Simulation summary

Sc-U-Re compound Sc3URe8 (space group No. 156) by LDA → mean density of states in a window of roughly ±0.4 eV centred on EF 1.166 states/eV per atom, spin polarisation of the electronic states near the Fermi level 4.42 %, maximum local spin moment 0.330 μ_B
Hf3TiSe4Te4 (space group P3m1), Ta substituting for Hf (next to 3 Se and 3 Te), 1 in 9 by r²SCAN+D3(BJ) → mean density of states in a window of roughly ±0.4 eV centred on EF 0.358 states/eV per atom